Computed values

amorphous-phase InGaZnO4, Ga atom (bonded to 5 O at 1.89 to 2.13 Å), melt-quench model no. 5, without defects
functional: HSE06 on r²SCAN geometries
remark: such values missed their lab check; a learned potential made the glass
quadrupole coupling C_Q of ⁷¹Ga: -20.5 MHz